{"formula": "BaPdGe2", "sg": "Cmcm", "xc": "DFT (r2SCAN)", "width of the photon-energy interval showing hyperbolic behaviour [eV]": 0.00, "C*ab": 7, "CIELAB lightness": 72, "redness (a*)": 3, "colour coordinate b*": 6, "lowest plasma energy ħω_p over all polarisations [eV]": 2.42}
{"formula": "Ti2V2C3", "sg": "C2/m", "xc": "DFT (r2SCAN)", "width of the photon-energy interval showing hyperbolic behaviour [eV]": 0.00, "C*ab": 4, "CIELAB lightness": 74, "redness (a*)": 2, "colour coordinate b*": 3, "lowest plasma energy ħω_p over all polarisations [eV]": 2.68}
{"formula": "Sc3Cu4Si4", "sg": "Immm", "xc": "DFT (r2SCAN)", "width of the photon-energy interval showing hyperbolic behaviour [eV]": 0.00, "C*ab": 2, "CIELAB lightness": 76, "redness (a*)": -1, "colour coordinate b*": 1.9, "lowest plasma energy ħω_p over all polarisations [eV]": 2.40}
{"formula": "tetragonal W5Si3", "xc": "DFT (r2SCAN)", "width of the photon-energy interval showing hyperbolic behaviour [eV]": 0.00, "C*ab": 5, "CIELAB lightness": 77.4, "redness (a*)": 4, "colour coordinate b*": 2, "lowest plasma energy ħω_p over all polarisations [eV]": 3.51}